PBEsol predicts that orthorhombic Nd3CuSi3 (space group Imm2) has a bulk modulus of 84 GPa.
r2SCAN predicts that orthorhombic Sc3Rh2Ge3 (space group Cmcm) has a bulk modulus of 125 GPa.
r2SCAN gives tetragonal CdZn4Se5 (space group I-4) a bulk modulus of 62 GPa.
r2SCAN+U gives monoclinic CuAu2RuO4 (space group P2/m) a bulk modulus of 146 GPa.
r2SCAN predicts that LiTi2O4 spinel has a bulk modulus of 140 GPa.
r2SCAN predicts that monoclinic Hf5ZrN5 (space group C2/m) has a bulk modulus of 247 GPa.
r2SCAN predicts that monoclinic Ag2Al2TeS3 (space group C2) has a bulk modulus of 60 GPa.
r2SCAN gives ZrSi2-type LuGe2 a bulk modulus of 81 GPa.
r2SCAN predicts that rhombohedral SrBiFeTiO6 (space group R3) has a bulk modulus of 120 GPa.
r2SCAN predicts that rhombohedral HfTaC2 (space group R-3m) has a bulk modulus of 294 GPa.
r2SCAN gives Lu2TeO6 (space group P42/mnm) a bulk modulus of 178 GPa.
r2SCAN predicts that TiNb5C4 (space group C2/m) has a bulk modulus of 235 GPa.